Simulation summary

When BiAlO3 (perovskite, R3c) is measured, the density is 8.201 g/cm³ (from unit-cell volume). Within r²SCAN, BiAlO3 (R-3) is found to have a ρ of 6.27 g/cm3, an energy relative to competing phases of 51 meV per atom and an E_coh per atom of 5.15 eV/atom.
Within r2SCAN+rVV10, a (001)-oriented surface of AlV(P2O7)2 (P-1) (remark: about 1.7 eV less on a face of like energy) is found to have a χ (semilocal DFT) of 8.51 eV and a semilocal ionization energy of 10.24 eV.
CdGa2Al2SiSb6 (I-42d) was studied in r2SCAN+rVV10, where its net spin moment equals 0.00 μB per atom.
Ti6Ni17Ge4Si3 (Fmm2) was studied in r²SCAN, where its net spin moment equals 0.00 μB per atom.
rock-salt CoO (Fm-3m) was studied in HSE, where its theoretical E_gap equals 3.60 eV.
Within r2SCAN+rVV10, a (100)-oriented surface of spinel Y2CdSe4 (remark: may be polar) is found to have a surface formation energy of 0.77 J m⁻².
Within DD-RSH-CAM with spin-orbit coupling, CuHgZnBeAlTe5 (C2) is found to have a theoretical E_gap of 1.97 eV.
Within r²SCAN, a (111)-oriented surface of Sm2GeSb (Cmcm) is found to have a WF of 3.71 eV.
When TiO2 (phase not stated) is measured, the formation enthalpy is -944.7 kJ/mol, or -3.264 eV/atom (298 K). Within r2SCAN+rVV10, TiO2(B) is found to have an E_f of -3.37 eV/atom.
Within r2SCAN+D3, Ba3Ir (P63/mcm) is found to have an E_f of -0.16 eV/atom.
Within HSE, ordered WTe0.5Se1.5 (P-3m1) is found to have a theoretical E_gap of 0.82 eV.
Within r²SCAN, HfTi2Al (Cmcm) (remark: the magnetic order is undecided) is found to have a largest local moment of 0.34 Bohr magnetons, a J_s of 0.00 T, a Fermi-level spin polarization magnitude of 0.00 % and a min(E_non-FM) − E_FM of -3.7 meV per magnetic atom.
LiCa2Mg2AlN4 (P-1) was studied in r²SCAN, where its E_f equals -1.08 eV/atom.
The neutral point defect Va_As in OsAsSe (P21/c) (As-rich chemical potentials) was studied in r2SCAN+rVV10, where its formation enthalpy equals 4.08 eV.
Within RPBE, a (101)-oriented surface of TiCoGe (Pnma) (slab: large) is found to have an E_ads(H) from RPBE of -0.83 eV, an E_ads(N) from RPBE of -1.38 eV and a ΔE_H* − ΔE_N* (RPBE) of 0.55 eV.
Within r2SCAN+rVV10, LaBiO2S (I4mm) is found to have a net spin moment of 0.00 μB per atom.